First-principles data

Q: What does HSE06 give for Ti3IrCo2 in P4/mmm?
A: The net spin moment is 0.4 μB per atom.

Q: What does HSE06 give for the YFe2Ge2 (100) surface in #139 (7.9 Å thin film)?
A: The net spin moment is 1.0 μB per atom.

Q: What does OFR2 give for BaNd2CoO5 in #71?
A: The net spin moment is 0.9 μB per atom.

Q: What does r2SCAN give for CsCrVCl6 in #149?
A: The net spin moment is 0.7 μB per atom.

Task: estimate the BEEF-vdW result for the Ti5RhCo4 (110) surface in #123 (8.3 Å thin film).
Answer: net spin moment 0.1 μB per atom

Task: estimate the LDA result for the (001) surface of Fe2Al3 in I4/mmm (14.2 Å film).
Answer: net spin moment 0.0 μB per atom

Task: estimate the HSE06 result for MgTbNi in #63.
Answer: net spin moment 2.1 μB per atom

Q: What does HSE12s give for MnPdGa2 in #123?
A: The net spin moment is 0.8 μB per atom.

Q: What does r2SCAN give for the FeCuAl (100) surface in #129 (5.8 Å thin film)?
A: The net spin moment is 0.9 μB per atom.

Task: estimate the PBEsol result for a (110) surface slab of LaNi3Zn2 (thickness t ≈ 12 Å (ordered-cell indices), Co substitution at the outermost Ni sites).
Answer: net spin moment 0.1 μB per atom

Q: What does rVV10 give for an atomically thin sheet of FeCoTe4 in #10 (2-layer slab)?
A: The net spin moment is 0.2 μB per atom.

Task: estimate the LDA result for a (111) film of Pd2Ni6N (about 8 Å thick (on the ordered crystal's own axes), with Co for the outermost Ni).
Answer: net spin moment 0.6 μB per atom

Q: What does r2SCAN give for the Fe6PdNi5 (010) surface in #65 (10.6 Å thin film)?
A: The net spin moment is 1.8 μB per atom.

Q: What does BEEF-vdW give for the (110) surface of Fe7Ga3 in C2/m (10.5 Å film)?
A: The net spin moment is 1.7 μB per atom.

Q: What does WC give for Cs2KNiF6 in #225?
A: The net spin moment is 0.1 μB per atom.

Task: estimate the r2SCAN+rVV10 result for the (100) surface of BaCoO3 in Cmcm (8.5 Å film) (remark: doubtful: the smearing may have much effect on the result).
Answer: net spin moment 0.6 μB per atom